DFT results

| crystal | space group | system | functional | remark | result |
|---|---|---|---|---|---|
| NH2/H-terminated Si(100)-(2×1) (one of each per dimer, all NH2 on the same side of the dimer row) | - | band of the Si-H stretch of SiH bonded to three Si (one mode per cell) at the reacting site before the step N-H* + Hf(NEtMe)4 → N-Hf(NEtMe)3* + HNEtMe, 1.2 nm² surface cell | GGA-PBEsol | not checked against measurements; rough, from few k-points | in-plane infrared intensity I_x + I_y per cell 38 km/mol |
| HfO2 | Pca21 | W on Hf's site, charge 0, spin 1, about C1 symmetry, nucleus: Hf with 7 O at 2.04 to 2.24 Å, 3.43 Å from the atom with the most spin | HSE | hardly checked against measurements for such a metal; the electron may be partly the host's own; the isotropic part lacks core polarization | smallest-magnitude principal value of the ¹⁷⁷Hf hyperfine tensor 10.0 MHz; principal component of A(¹⁷⁷Hf) with the second-largest magnitude 10.5 MHz; largest-magnitude principal value of the ¹⁷⁷Hf hyperfine tensor 11.1 MHz |
| ZnGaInO4 | #10 | Sn substitutional on Ga complexed with a Li substitutional on Zn, Ga and Zn ordered in rows, charge +1, spin 1/2, about C1 symmetry, nucleus: Ga with 5 O at 1.86 to 2.10 Å, 1.98 Å from the atom with the most spin | PBEsol on HSE06 geometries | - | ⁶⁹Ga nuclear quadrupole coupling eQV_zz/h 16.4 MHz; Voronoi spin population of the atom -0.006 electrons |
| hydrogen loss from adsorbed SiHI2 (SiHI2* → SiI2* + H*) on the Si/Ti-terminated C54-TiSi2(131) slab with bulk axes a < b < c | - | - | harmonic transition-state theory on rev-vdW-DF2 | this method missed its lab check on barriers; a lower path, on which other bonds change too, may exist | base-10 logarithm of the forward reaction rate constant in s⁻¹ at 200 °C 1.7; base-10 logarithm of the forward reaction rate constant in s⁻¹ at 300 °C 3.8; base-10 logarithm of the forward reaction rate constant in s⁻¹ at 400 °C 5.3; log₁₀(k_−1/s⁻¹), reverse step, per site with θ = 1 for each reacting adsorbate, T = 300 °C 8.1 |
| diffusion of the pair of substitutional Cu and a vacancy on Al sites along the Σ5 (310)[001] symmetric tilt grain boundary in CsCl-type RhAl | - | - | RPBE | not checked against measurements | migration barrier E_m, [001] direction 1.15 eV; migration barrier E_m, [1-30] direction 4.07 eV; lowest activation energy for migration along the boundary minus that in the bulk -1.09 eV; migration barrier in the easiest direction minus the bulk's, plus the segregation energy -1.33 eV |
| regular Si-Si bond with added S near the interface of SiO2 on Si0.75Ge0.25(001) strained to Si | - | 1.6 Å deep in Si0.75Ge0.25, measured from interface 1 | HISS | one site in one model; shallow levels aren't counted | stable charge state across the Si0.75Ge0.25 band gap 0.00 e |
| InAlP2 (P-4m2) with Si on 6.25% of the Al sites (6.8×10²⁰ cm⁻³) | - | ordered alloy, periodic array of neutral dopants, at the undoped r2SCAN lattice, no spin-orbit coupling | LAK on r2SCAN geometries | the same calculation in HSE06 missed its lab check | optical mass for the same number of electrons added to the frozen bands of the undoped host 0.462 m_e; unscreened plasma energy E_p for an equal density of conduction electrons in the frozen band structure of the undoped crystal 1.43 eV |
| OH/H-terminated Ge(100)-(2×1) (one of each per dimer, all OH on the same side of the dimer row) | - | surface O atom (bonded to Ge, and to Sn of the adsorbate; level with the adsorbate-free surface's top heavy atom) beside the adsorbed product of the step O-H* + Sn(NMe2)4 → O-Sn(NMe2)3* + HNMe2, θ = 0.78 nm⁻² | r2SCAN ΔSCF on r2SCAN+rVV10 geometries | its lab check passed, but had no case like this; the product may have lower forms | BE(O 1s) relative to E_vac of the surface prior to adsorption (single-line experimental calibration) 534.91 eV |
| HBr on vicinal-silanol-terminated α-quartz SiO2(10-10) (7.6 silanols per nm²) | - | coverage 0.76 × 10¹⁴ cm⁻², molecular state | RPBE-D3//r2SCAN+rVV10 | the same calculation in r2SCAN+rVV10 missed its lab check | adsorption energy, defined as E(adsorbate/surface) − E(surface) − E(free adsorbate) -0.27 eV |
| GaP | F-43m | Ni on Ga's site at the P core of the Lomer edge dislocation, Burgers vector 1/2⟨110⟩, line along ⟨110⟩, glide plane (001), core structure: 5/7 ring, one defect per 15.4 Å of line | r²SCAN | this method missed its lab check in Si; may be much too strong, as the cell's other dislocations add to the shear; the crystal between the cell's cores is strongly sheared | defect–dislocation interaction energy at defect charge q = 0, with attraction counted as positive 0.65 eV |
| Si3H8* → SiH3SiHSiH3* + H* on Nb-precovered, Si-terminated NbSi2(10-12) (16.9 Nb/nm²) | - | supercell area of 1.53 nm² | rev-vdW-DF2 | this method missed its lab check on clean surfaces' barriers; the surface itself rearranges; the layer rearranges into a lower form than its reference; the layer is metastable; only an estimate, as no saddle converged; a reactant or product has no intact minimum | TS energy vs. gas-phase reactant -2.45 eV; transition-state energy relative to that on the clean surface, both referenced to the gas phase -1.12 eV |
| wurtzite GaN | - | Li substitutional on Ga complexed with a B substitutional on Ga, total magnetic moment 0 μB for q = 0 and 1 μB for q = -1 | DD-r2SCAN | the same atoms are lower as another defect; a lower electronic state was found; one vibration describes it poorly; such values missed their lab check | Huang–Rhys factor S for relaxation in charge state 0 from the geometry of charge state -1 22; accepting-mode phonon energy ħΩ for charge state 0, along the 0/-1 configuration coordinate 50 meV; accepting-mode phonon energy ħΩ for charge state -1, along the 0/-1 configuration coordinate 55 meV |